Calculated properties

We ran PBEsol ΔSCF on r2SCAN+rVV10 geometries on a C atom (bonded to 3 H and Si; one of 3 alike) of intact adsorbed SiMe3(NMe2) on fluorinated monoclinic HfO2(001) surface with 7.6 bridging F atoms per nm² (adsorbate coverage of 0.95 per nm²) (remark: not checked against measurements; one of several forms of this termination; the surface is metastable, as it has a lower form) and found that its core-level C 1s binding-energy shift (relative to C bonded to 3 H and Si in gaseous SiMe3(NMe2)) is -0.09 eV.